Calculated properties

When the reaction NiCp2* → Ni(Cp)* + (Cp)* on Ni-terminated δ-Ni2Si(100) (axes b < a < c) precovered with 6.4 CH3 per nm² (in-plane cell area 1.57 nm²) is calculated with r²SCAN+rVV10//rev-vdW-DF2 (remark: the same calculation in rev-vdW-DF2 missed its lab check on clean surfaces' barriers; a lower path may have been missed; DFT didn't follow the whole path), the energy barrier for the surface reaction from the adsorbed initial state is 1.49 eV and the E<sub>TS</sub> − E(gas-phase reactant) is 0.78 eV.
When Mn on Zr's site in free-standing monolayer 1T-ZrS2 is calculated with dielectric-dependent range-separated hybrid r²SCAN (remark: such values missed their lab check), the (0/-) defect level above the top of the valence band is 1.50 eV, the (0/-) defect level below the bottom of the conduction band is 1.36 eV, the position of the 0/-1 defect transition level relative to E<sub>vac</sub> is -6.01 eV, the (-/2-) defect level above the top of the valence band is 2.09 eV, the (-/2-) defect level below the bottom of the conduction band is 0.77 eV and the position of the -1/-2 defect transition level relative to E<sub>vac</sub> is -5.42 eV.
When oxygen vacancy near the a-Al<sub>2</sub>O<sub>3</sub>/a-SiO<sub>2</sub> interface (layer: amorphous Al<sub>2</sub>O<sub>3</sub>, distance from interface 2: 2.1 Å, bonded atoms: 3 Al) is calculated with DFT-HSE06 (remark: one site in one model), the net spin polarization N↑ − N↓ in charge state -2 is 0.00 μ_B and the minimum Al–Al distance across the vacancy (q = -2) is 2.57 Å.
When the gas-phase reaction InH(NMe2)2 → InH(NMe2) + NMe2 is calculated with PBE0-D3(BJ) (remark: not checked against measurements), the reaction enthalpy for bond cleavage at 298 K is 229.2 kJ/mol and the reaction entropy ΔS<sub>r</sub> (298 K, 1 bar) is 185 J/(mol K).
We ran r²SCAN+rVV10 on one H2O molecule in organosilica glass (SiCOH) with Si:CH3 = 3:1 (model composition Si<sub>30</sub>C<sub>10</sub>O<sub>55</sub>H<sub>30</sub>) (guest at the saddle point in one glass model's migration bottleneck, inside a ring with 10 Si and 10 O members, centred 2.58 Å from the nearest atom before gas insertion, tightest contact H to O 1.86 Å) (remark: the glass is a bond-switching model) and found that its highest harmonic frequency from the guest-only partial Hessian is 3840 cm-1, its 2nd highest guest harmonic frequency in the frozen-host approximation is 3760 cm-1, its 3rd highest harmonic vibrational wavenumber of the guest in the rigid glass is 1570 cm-1, its rigid-host harmonic frequency ω of guest mode 4 (in descending order of frequency) is 530 cm-1, its rigid-host harmonic frequency ω of guest mode 5 (in descending order of frequency) is 460 cm-1 and its rigid-host harmonic frequency ω of guest mode 6 (in descending order of frequency) is 380 cm-1.
We ran r²SCAN+rVV10 on trimethylaluminium adsorbed on bare Co(0001) surface (A = 0.84 nm² per cell) (remark: a lower, reacted state exists; the adsorbed molecule has a nearly broken bond) and found that its molecular ΔE<sub>ads</sub> (negative for binding) is -1.56 eV.
We ran DFT-r2SCAN on P42/nmc tetragonal ZrO<sub>2</sub> containing 9.38% cerium on the metal sites (σ = 0, single SQS configuration, Zr<sub>29</sub>Ce<sub>3</sub>O<sub>64</sub>) (remark: not checked against measurements) and found that its average high-frequency dielectric constant ε<sub>∞</sub> is 5.27.
When a V<sub>Si</sub> center in HfSiO<sub>4</sub> in I4<sub>1</sub>/amd, No. 141 (charge +1, spin 3/2, about Cs symmetry, nucleus: Si with 4 O at 1.63 Å, 3.69 Å from the atom with the most spin) is calculated with r²SCAN on HSE06 geometries (remark: this charge is never the stable one; a lower, rearranged state exists; the state is in doubt; the ground state is unsure; the isotropic part lacks core polarization), the isotropic ²⁹Si hyperfine parameter A<sub>iso</sub> is -8.35 MHz and the ²⁹Si dipolar hyperfine coupling T (A∥ = a<sub>iso</sub> + 2T) is -1.03 MHz.
We ran r²SCAN-D4//ωB97X-D3(BJ) on the polar dissociation of an isolated TaO(OH)<sub>2</sub> molecule to TaO(OH)⁺ and OH⁻ by electron impact (remark: not checked against measurements) and found that its 0 K thermochemical threshold energy is 11.44 eV.
When the reaction 2 Ru(dmbd)(CO)3(g) + 3 SiH2I2(g) → Ru2Si3(s) + 6 C2H2(g) + 6 CO(g) + 7 H2(g) + 3 I2(g) (dmbd: 2,3-dimethylbutadiene) is calculated with rev-vdW-DF2 (remark: this method missed its lab check, putting depositions too far uphill), the electronic reaction energy ΔE<sub>r</sub> is 21.58 eV, the Δ<sub>r</sub>G at 200 °C, p<sub>i</sub> = 1 bar for every gas is 8.64 eV, the Δ<sub>r</sub>G at 300 °C, p<sub>i</sub> = 1 bar for every gas is 6.33 eV and the Δ<sub>r</sub>G at 400 °C, p<sub>i</sub> = 1 bar for every gas is 4.01 eV.
When gaseous Ti(CH2SiMe3)Cl2 (name: dichloro(trimethylsilylmethyl)titanium) is calculated with ωB97M-V//ωB97X-D3(BJ) (remark: not checked against measurements), the adiabatic IE with rearrangement upon ionization is 6.90 eV.
We ran r²SCAN ΔSCF on r²SCAN+rVV10 geometries on a surface O atom (bonded to Si; accepting an H bond from N, accepting an H bond from O; 0.3 Å below the adsorbate-free surface's top heavy atom) beside reacted HfCp(NMe2)3 (turned into C11H25HfN3 (with H2 from the slab, on O)) on α-quartz SiO2(0001) with 9.7 geminal silanols per nm² (coverage 0.70 per nm²) (remark: its lab check passed, but had no case like this; other products may be lower) and found that its O 1s XPS peak position on a binding-energy scale zeroed at the adsorbate-free surface's vacuum level and calibrated with one measured line is 535.24 eV, its O 1s CLS relative to the substrate component is -2.76 eV, its initial-state term of ΔE<sub>B</sub>(O 1s) relative to the substrate line is -2.12 eV and its screening component of the substrate-referenced oxygen 1s binding-energy shift is -0.64 eV.
We ran DFT-r2SCAN on a Pt atom (bonded to 9 Pt at 2.69 to 2.92 Å and 2 Hf at 2.98 to 3.46 Å; in the electrode's outer plane) in a stack of Pt(111)/a-HfO<sub>2</sub>/Pt(111) (remark: one small model of the interface; the stack has a lower, rebuilt form) and found that its Bader partial charge q of platinum (ground state) is -0.28 e.
We ran r²SCAN+rVV10 on octafluorocyclobutane adsorbed on bare Si(100), with buckled dimers (p(2×2)) (adsorbed without dissociation, 0.85/nm²) (remark: at best metastable, as a reacted form is lower in r2SCAN+rVV10) and found that its total Bader charge summed over the adsorbate atoms, net of nuclear charge is -0.08 e and its shift in the local vacuum level above the surface upon adsorption is -0.11 eV.
We ran ωB97M-V//ωB97X-D3(BJ) on gaseous W(OH)3 (name: trihydroxotungsten) (remark: a ground state's spin is unsure) and found that its multiplicity of the most stable spin state is 4.
We ran rev-vdW-DF2 on the reaction CHCO* → CHC* + O* on Mo(110) (remark: not checked against measurements) and found that its ΔE of reaction with adsorbates at infinite separation is -1.95 eV.
We ran PBEsol on r²SCAN+rVV10 geometries on an isolated slab with 2 metal-atom layers built from bulk ferroelectric Pca21 ZrO<sub>2</sub> in the (010) orientation (polar axis [001], F-substituted surfaces, 2 O per 27 Å² on each face exchanged for 2 F apiece) (remark: not checked against measurements; the film left that phase as it relaxed, and what it became depends on the search; rough, as the bare film leaves this phase) and found that its E<sub>sub</sub> per substitution of 2 F for one O on the pristine slab, using HF and producing H<sub>2</sub>O (negative when energetically favoured) is -2.170 eV.
We ran PBE0-D3(BJ) on gaseous SiH3(SiMe3) and found that its central-atom-to-ligand Si-H distance is 1.491 Å, its Si-Si distance (centre to ligand) is 2.347 Å and its intrinsic atomic orbital charge on the central Si is 0.24 e.
We ran PW6B95-D3(BJ)//ωB97X-D3(BJ) on SiH<sub>3</sub>N(CH<sub>3</sub>)<sub>2</sub> + SiH<sub>2</sub>Cl<sub>2</sub> → SiH<sub>3</sub>SiHCl<sub>2</sub> + HN(CH<sub>3</sub>)<sub>2</sub> (silylation, gas phase) (remark: not checked against measurements) and found that its ΔH<sub>r</sub>(T = 298 K) is 44.6 kJ/mol.
When the I⁻ + Ir(CO) dissociation channel of isolated IrI(CO)⁻ is calculated with ωB97M-V//ωB97X-D3(BJ) (remark: not checked against measurements), the D(0 K) is 2.63 eV.
We ran ωB97M-V/SMD//B3LYP-D4 on the intermediate formed during Cl⁻-induced Al–N scission of the AlN model cluster Al(OH)<sub>2</sub>(H<sub>2</sub>O)-NHAl(OH)<sub>2</sub>(H<sub>2</sub>O) in water (3 further explicit waters, etchant at 1 mol/L, a path on which the metal first binds the new group; at this point: with the bond whole and a new group other than water on the metal) and found that its Al-N Wiberg bond order (bond to the leaving group) is 0.46, its IAO charge on the central Al atom is 1.37 e, its partial charge on the leaving nitrogen from intrinsic atomic orbital analysis is -1.06 e and its Al-Cl Wiberg bond order (new bond) is 0.77.
We ran r²SCAN+rVV10 on pseudomorphic Pt on clean ZrN(100) (1 ML film) (remark: includes a change of the substrate itself) and found that its workfunction is 4.83 eV, its d<sub>min</sub>(first layer–Zr_sub) is 2.64 Å, its net Bader charge per atom of the first layer is -0.63 e, its top-layer spin magnetic moment per atom (Hirshfeld, absolute value) is 0.00 μ_B and its surface-layer d-band centre with respect to the Fermi level is -1.90 eV.
We ran ωB97M-V//ωB97X-D3(BJ) on the gas-phase dissociation SiCl3(NEtMe)⁻ → SiCl3⁻ + NEtMe (remark: not checked against measurements) and found that its D(0 K) is 1.36 eV.
When an In atom (bonded to 6 O at 2.11 to 2.32 Å) in amorphous 3:1:2 indium-gallium-zinc oxide (quenched, defect-free, sample ID 5) is calculated with LAK on r²SCAN geometries (remark: such values missed their lab check, which had only other elements; a learned potential made the glass), the C_Q(¹¹⁵In) is 123 MHz.